First-principles data

formula; system; theory; remark; nuclear quadrupole coupling constant C_Q of ¹⁷O [MHz]; EFG asymmetry parameter η
non-crystalline InGaZnO4; "O atom (bonded to 3 In and 1 Ga; 3.10 Å from the defect) at an O vacancy holding two H (charge +2; as one H on metal and a hydroxyl; the missing O was bonded to 3 In and 1 Zn; nearest metals In at 2.0 Å, In at 2.3 Å, In at 2.4 Å, Zn at 2.4 Å and Zn at 3.0 Å)"; r2SCAN; "such values missed their lab check; a learned potential made the glass"; -1.92; 0.33